DFT results

DFT (r2SCAN) run on Ga2Ir4FeMg (P4/mmm), (101) slab, terminated by half a layer of Ir over 2 Ga, 2 Ir and MgFe and, on the other side, terminated by half a layer of Ir over MgFe, 2 Ir and 2 Ga finished: mean specific surface energy = 2.48 J/m^2, average isotropic surface stress (positive = tensile) = 2.5 N/m